Calculated properties

With r2SCAN+SOC, we obtain for merenskyite (palladium ditelluride) (-1.5% (10-10) biaxial strain) a N(E) within ~0.2 eV of EF of 0.481 states/eV per atom, an average Fermi velocity of 6.065 10⁵ m/s, an E(ε) − E(0) of 3.024 meV/atom and an avg. in-plane stress (+ = tension) of -1.279 GPa. With TM, we obtain for Mo2RuCo3 (R-3m) a N(E) within ~0.2 eV of EF of 1.095 states/eV per atom, a spin polarization near EF of -11.78 % and a maximum site-projected spin moment of 1.332 μ_B. Calculations on Rh4Zn3As (I4/mmm) (at the lattice parameters of Rh4Zn3Sb) with r²SCAN yield a N(E) within ~0.2 eV of EF of 0.269 states/eV per atom. Calculations on V4AuAlB2 (P-6m2) (at the lattice parameters of V4AuAlC2) with LDA yield a N(E) within ~0.2 eV of EF of 0.444 states/eV per atom. With HSE06, we obtain for Mg4LaGa3 (P4/mmm) a N(E) within ~0.2 eV of EF of 0.312 states/eV per atom, a shear modulus (VRH average) of 36.89 GPa, a Hill Young's modulus EH of 89.61 GPa, an elastic modulus C11 of 97.22 GPa, an elastic modulus C12 of 30.35 GPa and an elastic modulus C13 of 28.51 GPa. Calculations on HfCo2Ni2Al3 (P-4m2) with r²SCAN yield a N(E) within ~0.2 eV of EF of 0.733 states/eV per atom. With r²SCAN, we obtain for Nb3MoRu2 (P4/mmm) (-2% (001) biaxial strain) a N(E) within ~0.2 eV of EF of 0.721 states/eV per atom and an avg. in-plane stress (+ = tension) of -8.308 GPa. Calculations on InSb (R3m) (on the lattice of BiSb) with GGA-PBEsol yield a N(E) within ~0.2 eV of EF of 0.725 states/eV per atom, an average Fermi velocity of 8.965 10⁵ m/s, a shear modulus (VRH average) of 11.17 GPa, a Hill Young's modulus EH of 28.83 GPa, an elastic modulus C11 of 39.10 GPa and an elastic modulus C12 of 12.65 GPa. Measurements on unstrained InSb (F-43m) find a shear modulus of 23 GPa (isotropic average). Measurements on unstrained InSb (zincblende, F-43m) find a Young's modulus of 61.9 GPa (isotropic polycrystal average). With LDA, we obtain for Cr3Ir (Pm-3n) (-1.5% (001) biaxial strain) a N(E) within ~0.2 eV of EF of 1.457 states/eV per atom. Calculations on V2MoSe2Te4 (P3m1) with rev-vdW-DF2 yield a N(E) within ~0.2 eV of EF of 0.476 states/eV per atom, a spin polarization near EF of 4.85 % and a maximum site-projected spin moment of 0.767 μ_B. With LDA (VWN), we obtain for Cd2ScPd3 (P4/mmm) (at the lattice parameters of Mg2ScPd3) a N(E) within ~0.2 eV of EF of 0.407 states/eV per atom. Calculations on ZnS (zinc sulfide) (Pm-3m) with HSE06 yield a N(E) within ~0.2 eV of EF of 0.381 states/eV per atom and an average Fermi velocity of 7.879 10⁵ m/s.